[r2SCAN+rVV10] bare C54-TiSi2(001), surface Ti atom (bonded to 7 Si, and to O of the adsorbate; 0.1 Å above the adsorbate-free surface's top heavy atom) beside intact adsorbed AlMe2(OiPr), coverage 0.64 per nm² (remark: the thin slab distorts; the surface is metastable, as it has a lower form; a bond of the surface opens): shortest bond length Ti-Si = 2.53 Å, longest bond length Ti-Si = 2.84 Å, bond length Ti-O (to the adsorbate) = 2.08 Å